compound  method  binding of SO2 [kJ/mol]  binding of N2O [kJ/mol]  density [g/cm³]  largest sphere that passes [Å]
Cd(bipyridine)[Pt(CN)4]  VASP (PBE-D3)  64.3  29.6  1.33  4.3